Simulation summary

crystal	symmetry	case	method	length of the most stretched C–C bond at 22% biaxial strain [angstrom]	length of the most stretched C–C bond at 24% biaxial strain [angstrom]	length of the most stretched C–C bond at 26% biaxial strain [angstrom]	length of the most stretched C–C bond at 28% biaxial strain [angstrom]	length of the most stretched C–C bond at 30% biaxial strain [angstrom]	length of the most stretched C–C bond at 32% biaxial strain [angstrom]
C	Fd3̄m	in biaxial tension in (100), equal strains in the plane, free along its normal	DFT (r2SCAN)	1.754	1.774	1.793	1.812	1.831	1.850